defect chalcopyrite ZnAl2Se4 | the study of doping limits (r2SCAN, against HSE06's band edges) | E_CBM − E_pin for n-type doping 0.41 eV | p-type doping limit above the VBM 0.88 eV
wurtzite AlAs | the study of doping limits (r2SCAN, against HSE06's band edges) | E_CBM − E_pin for n-type doping -0.16 eV | p-type doping limit above the VBM -0.58 eV
monoclinic ZnBe2Te3 [Cc] | the study of doping limits (r2SCAN, against HSE06's band edges) | E_CBM − E_pin for n-type doping 0.87 eV | p-type doping limit above the VBM -0.80 eV | doping limit (lesser of n-type and p-type) -0.80 eV
tetragonal Cu2BeGeTe4 [I-4] | the study of doping limits (r2SCAN+rVV10, against HSE06's band edges) | E_CBM − E_pin for n-type doping 0.23 eV | p-type doping limit above the VBM -0.19 eV | doping limit (lesser of n-type and p-type) -0.19 eV
AgCuAl2Se4 [I-42m] | the study of doping limits (r2SCAN, against HSE06's band edges) | E_CBM − E_pin for n-type doping 0.83 eV | p-type doping limit above the VBM -0.29 eV | max(n-type doping limit below CBM, p-type doping limit above VBM) 0.83 eV
columbite-type MgV2O6 [Pbcn] | the study of doping limits (r2SCAN, against HSE06's band edges) | E_CBM − E_pin for n-type doping 0.525 eV | p-type doping limit above the VBM 1.86 eV
monoclinic SnTa2O6 [C2/c] | the study of doping limits (r2SCAN, against HSE06's band edges) | E_CBM − E_pin for n-type doping 0.83 eV
wurtzite-stannite Cu2HgSiSe4 | the study of doping limits (r2SCAN, against HSE06's band edges) | E_CBM − E_pin for n-type doping 0.32 eV | p-type doping limit above the VBM 0.11 eV
orthorhombic InGaS3 [Cmc21] | the study of doping limits (r2SCAN+rVV10, against HSE06's band edges) | E_CBM − E_pin for n-type doping -0.15 eV | p-type doping limit above the VBM 0.61 eV
Zn2PtO4 [Imma] | the study of doping limits (r2SCAN, against HSE06's band edges) | E_CBM − E_pin for n-type doping 0.77 eV | p-type doping limit above the VBM 0.36 eV | doping limit (lesser of n-type and p-type) 0.36 eV
monoclinic K3CdB5O10 [P21/c] | the study of doping limits (r2SCAN, against HSE06's band edges) | E_CBM − E_pin for n-type doping 1.48 eV
rhombohedral Ag2Zn(CO3)2 [R-3] | the study of doping limits (r2SCAN, against HSE06's band edges) | E_CBM − E_pin for n-type doping 1.19 eV